Computed values

[r2SCAN+rVV10] GeBi2Te4 (R-3m), Ag substituting for Bi, 1 in 8: substitution energy = 1.31 eV
[HSE] Co2AuTe4 (cobalt gold telluride) (I4_1/amd), Br substitutional on Te, 1 out of 16: substitution energy = 0.13 eV
[SevenNet-l3i5 (machine-learned potential)] cubic CaSiO3 perovskite, Lu substitutional on Ca, 1 out of 8: substitution energy = -0.06 eV
[GGA-PBEsol] intermetallic ScNiCu (I4mm), Mn substitutional on Cu, 1 out of 9: substitution energy = 0.83 eV